orthorhombic Sr2YAlTe5 (space group Cmc21), point defect H_i
functional: HSE06
ε(+1/−1) − Ev: 0.82 eV
Ec − ε(+1/−1): 0.94 eV

rhombohedral Ca2RhZn3 (space group R-3m), (01-12) face, terminated by 2 Zn over Ca and, on the other side, terminated by Ca over RhZn
functional: r2SCAN
surface energy γ̄ (mean of top and bottom surfaces): 0.97 J/m^2
mean surface stress (fxx + fyy)/2 (tension positive): 1.2 N/m

GaAlN2 (space group I-42d), (102) surface, ending in GaAlN2 over GaAlN2, from the bulk band edges
functional: r2SCAN
ionization energy: 6.25 eV

orthorhombic silver tetraiodozincate (space group Pmn21), (010) face, terminated by Ag2I2 over Zn
functional: r2SCAN+rVV10
surface formation energy: 0.22 J/m^2

wurtzite zinc telluride (space group P63mc), neutral point defect V_Zn, Zn-rich
functional: r2SCAN+rVV10
formation energy before geometry optimization: 2.71 eV
total magnetic moment change ΔM: 0.0 μ_B

tetragonal BeAl2SiN4 (space group I-42m), point defect Mg_Al
functional: r2SCAN with HSE06 band edges
remark: further charges may be stable
no. of unpaired electrons for defect charge 0: 1
no. of unpaired electrons for defect charge -1: 0.00

orthorhombic Cs5Nb2S4Cl9 (space group Immm), point defect H_i, in the growth that favours it most
functional: r2SCAN+rVV10 with HSE06 band edges
formation energy for EF in the middle of the band gap: 1.54 eV

monoclinic C6H4CsNO3 (space group P21/c), point defect V_C, site 4e at 0.49 0.0 0.66
functional: DD-RSH-CAM
ε(+1/0) − Ev: 2.02 eV
Ec − ε(+1/0): 3.55 eV

Zn0.625Cd0.375Te (space group P63mc), configurationally random alloy
functional: r2SCAN+rVV10
ΔE_mix: 10.1 meV/atom
interaction parameter of mixing Ω_mix: 0.086 eV per shared site
ρ_calc: 5.75 g/cc
relative volume of mixing ΔV_mix/V_Vegard: -0.2 %

tetragonal NaPrO2 (space group I41/amd), point defect H_i
functional: DD-RSH-CAM
remark: 4f levels left out
ε(+1/−1) − Ev: 4.91 eV
Ec − ε(+1/−1): 1.40 eV

orthorhombic ordered MgSe0.75S0.25 (space group Pmn21), point defect V_Se, site 2a at 0 0.16 0.62, in the growth that favours it most
functional: r2SCAN+rVV10 with HSE06 band edges
remark: further charges may be stable
formation energy for EF in the middle of the band gap: 1.16 eV

cubic ordered AlSb0.75As0.25 (space group P-43m), point defect O_Sb, in the growth that favours it most
functional: r2SCAN+rVV10 with HSE06 band edges
remark: further charges may be stable
formation energy for EF in the middle of the band gap: 3.19 eV

hexagonal La3AgSiS7 (space group P63), (10-10) face, terminated by S over S and La, from the bulk band edges
functional: HSE06
CBM depth below vacuum: 3.48 eV

monoclinic Mg3Se2S (space group Cc), point defect V_Se, site 4a at 0.38 0.08 0.13
functional: r2SCAN+rVV10 with HSE06 band edges
ε(+2/+1) − Ev: 1.98 eV
Ec − ε(+2/+1): 1.87 eV
ε(+1/0) − Ev: 2.04 eV
Ec − ε(+1/0): 1.81 eV
ε(0/−1) − Ev: 3.82 eV
Ec − ε(0/−1): 0.03 eV

trigonal Ni2Ga3 (space group P-3m1), neutral point defect V_Ga, site 2d at 1/3 2/3 0.64, Ga-rich
functional: r2SCAN
remark: ends as Ni on Ga's site beside a vacancy of Ni
formation energy E_f: 2.04 eV

monoclinic hafnium pyroarsenate (space group P21/c), point defect As_i
functional: HSE06
remark: further charges may be stable
ε(+3/+2) − Ev: 2.24 eV
Ec − ε(+3/+2): 4.00 eV
ε(+2/+1) − Ev: 3.34 eV
Ec − ε(+2/+1): 2.91 eV
ε(+1/−1) − Ev: 3.92 eV
Ec − ε(+1/−1): 2.33 eV

Ge0.75Fe0.25Se2 (space group I-42d), configurationally random alloy
functional: r2SCAN+rVV10
site-averaged size of the atomic-sphere spin moment on iron: 3.15 μ_B

Pb2ZrTiO6 (space group I4mm), Pb migration by the interstitial mechanism, charge: 2, path: the easiest that leads in all three directions
functional: r2SCAN on a learned potential's paths
Em (3D): 1.05 eV

monoclinic BaWS4 (space group P21/c), (001) face, terminated by S over S and S
functional: r2SCAN+rVV10
mean in-plane tensile surface stress: 0.5 N/m

H-type lanthanum disilicate (space group P-1), point defect F_O, site 2i at 0.06 0.98 0.15, in the growth that favours it most
functional: r2SCAN with HSE06 band edges
remark: further charges may be stable
formation energy in the +1 charge state with the Fermi level at the valence band maximum: -3.59 eV
formation energy in the 0 charge state with the Fermi level at the valence band maximum: 2.27 eV
formation energy in the -1 charge state with the Fermi level at the valence band maximum: 6.31 eV

Heusler Pd2HfAl (space group Fm-3m), (110) surface, ending in Pd2HfAl over Pd2HfAl
functional: r2SCAN
surface relaxation Δz of the outer Pd atoms (relative to the slab center, outward positive): -0.10 Å
surface relaxation Δz of the outer Hf atoms (relative to the slab center, outward positive): 0.08 Å
surface relaxation Δz of the outer Al atoms (relative to the slab center, outward positive): -0.06 Å

triclinic C16H12MnN2O4 (space group P-1)
functional: r2SCAN+rVV10
area-normalized exfoliation energy: 15.5 meV/Å²
energy of exfoliation: 20 meV/atom
IE (monolayer): 3.83 eV
single-layer electron affinity: 2.69 eV

triclinic Bi6Ti3TeO18 (space group P1), point defect H_i
functional: r2SCAN with HSE06 band edges
remark: further charges may be stable
ε(+1/−1) − Ev: 2.80 eV
Ec − ε(+1/−1): 0.95 eV

cubic Ti7SiN8 (space group Fm-3m), Ca in dilute solid solution
functional: r2SCAN
remark: it replaces Si
solution energy E_sol at solute saturation: -0.97 eV
volume change ΔV: 9.7 Å³ per solute atom